{"formula": "ZrV₂O₇", "sg": "Pa-3", "xc": "r2SCAN+U", "E_f(V_O) at the surface [eV]": 3.26}
{"formula": "Ti2VO5", "sg": "C2/c", "case": "element: O, face: (1 0 0)", "xc": "r2SCAN+U", "E_f(V_O) at the surface [eV]": 4.65}
{"formula": "MnWO4", "sg": "P2/c", "case": "element: O, face: (0 1 0), u: W 0", "xc": "r2SCAN+U with 0 eV on W", "E_f(V_O) at the surface [eV]": 5.32}
{"formula": "tephroite (Mn₂SiO₄)", "case": "element: O, face: (2 1 0)", "xc": "r2SCAN+U", "E_f(V_O) at the surface [eV]": 4.55}
{"formula": "MgCr₂O₄", "sg": "Fd-3m", "case": "element: O, u: Cr 3.5", "xc": "r2SCAN+U with 3.5 eV on Cr", "E_f(V_O) at the surface [eV]": 5.11}
{"formula": "LiMo₂O₄", "sg": "Imma", "xc": "r2SCAN+U", "E_f(V_O) at the surface [eV]": 2.77}
{"formula": "Fe₂GeO₅", "sg": "P-1", "xc": "r2SCAN+U", "E_f(V_O) at the surface [eV]": 2.49}
{"formula": "CuNbO₃", "sg": "C2/m", "xc": "DFT (r2SCAN)", "E_f(V_O) at the surface [eV]": 5.01}
{"formula": "NdTa₃O₉", "sg": "P2₁/m", "xc": "DFT (r2SCAN)", "E_f(V_O) at the surface [eV]": 5.60}
{"formula": "Pb2Zr3O8", "sg": "C2/m", "case": "element: O, face: (1 0 0)", "xc": "DFT (r2SCAN)", "E_f(V_O) at the surface [eV]": 5.60}
{"formula": "Sr₁₃Mn₈O₃₀", "sg": "P-1", "xc": "r2SCAN+U", "E_f(V_O) at the surface [eV]": 0.46}
{"formula": "Ca2V3O8", "sg": "C2/m", "case": "element: O, u: V 2", "xc": "r2SCAN+U with 2 eV on V", "E_f(V_O) at the surface [eV]": 3.16}
{"formula": "α-KGdW₂O₈", "xc": "r2SCAN+U", "E_f(V_O) at the surface [eV]": 4.56}
{"formula": "Na₃MoO₄", "sg": "Pmn2₁", "xc": "r2SCAN+U", "E_f(V_O) at the surface [eV]": 4.43}
{"formula": "CuTaO₃", "sg": "C2/m", "xc": "DFT (r2SCAN)", "E_f(V_O) at the surface [eV]": 5.14}
{"formula": "Ba₃V₄O₁₃", "sg": "C2/c", "xc": "r2SCAN+U", "E_f(V_O) at the surface [eV]": 4.12}
{"formula": "double perovskite Ca₂FeWO₆", "sg": "P2₁/c", "xc": "r2SCAN+U", "E_f(V_O) at the surface [eV]": 4.79}
{"formula": "Hf₃SnO₈", "sg": "P-1", "case": "element: O, face: (-1 2 1)", "xc": "DFT (r2SCAN)", "E_f(V_O) at the surface [eV]": 3.26}
{"formula": "CaLaGa₃O₇", "sg": "Cmm2", "xc": "DFT (r2SCAN)", "E_f(V_O) at the surface [eV]": 3.22}
{"formula": "MgMnGeO₄", "sg": "Pnma", "xc": "r2SCAN+U", "E_f(V_O) at the surface [eV]": 3.80}
{"formula": "SrGaTaO₅", "sg": "C2/c", "xc": "DFT (r2SCAN)", "E_f(V_O) at the surface [eV]": 3.67}
{"formula": "BaSr₃Ti₄O₁₂", "sg": "P4/mmm", "case": "element: O", "xc": "r2SCAN+U", "E_f(V_O) at the surface [eV]": 4.97}
{"formula": "NbV₃O₈", "sg": "Amm2", "case": "element: O", "xc": "r2SCAN+U", "E_f(V_O) at the surface [eV]": 2.76}
{"formula": "CuV₂O₆", "sg": "P-1", "case": "element: O, u: V 3", "xc": "r2SCAN+U with 3 eV on V", "E_f(V_O) at the surface [eV]": 2.52}
{"formula": "FeTiO₃", "sg": "Cc", "xc": "r2SCAN+U", "E_f(V_O) at the surface [eV]": 4.36}
{"formula": "Na₄CrO₅", "sg": "I4", "case": "element: O, face: (1 1 0)", "xc": "r2SCAN+U", "E_f(V_O) at the surface [eV]": 1.05}
{"formula": "CaZrV₂O₈", "sg": "I-4", "case": "element: O", "xc": "DFT (r2SCAN)", "E_f(V_O) at the surface [eV]": 2.99}
{"formula": "9R-BaMnO₃", "sg": "R-3m", "xc": "r2SCAN+U", "E_f(V_O) at the surface [eV]": 2.17}
{"formula": "V₂O₃", "sg": "C2/c", "xc": "r2SCAN+U", "E_f(V_O) at the surface [eV]": 5.19}
{"formula": "Ca₃V₂O₇", "sg": "Cmc2₁", "xc": "r2SCAN+U", "E_f(V_O) at the surface [eV]": 4.22}
{"formula": "Ba₆ZrO₈", "sg": "Fm-3m", "xc": "DFT (r2SCAN)", "E_f(V_O) at the surface [eV]": 5.31}
{"formula": "BaBi2O6", "sg": "P-31m", "case": "element: O, face: (0 0 1)", "xc": "DFT (r2SCAN)", "E_f(V_O) at the surface [eV]": 0.93}